DFT results

Ca2CN2I2 [C2/m] / r2SCAN / mean distance from the Ca site to its 3 nearest neighbours: 2.471 Å